Calculated properties

[GGA-PBEsol] AsGa₃PSb [P3m1, trigonal], Cuᵢ⁰ defect, 24-atom cell, from the pure elements (remark: doubtful): ΔE_f = 1.57 eV